DFT results

We ran PBEsol on ordered Mg0.25Cd0.25Zn0.5Se (Cm) and found that its average nearest-neighbor distance at the 4-coordinate Se site is 2.527 Å.

When ordered Cd0.75Hg0.25Se (Pm) is calculated with PBE, the average nearest-neighbor distance at the 4-coordinate Se site is 2.694 Å.

We ran PBEsol on CdHgSe2 (Cm) and found that its average nearest-neighbor distance at the 4-coordinate Se site is 2.645 Å.

We ran PBE on CdMn2ZnSe4 (Pm) (remark: not the ground state) and found that its average nearest-neighbor distance at the 4-coordinate Se site is 2.574 Å.

When MgZn4CdSe6 (C2) is calculated with PBEsol, the average nearest-neighbor distance at the 4-coordinate Se site is 2.498 Å.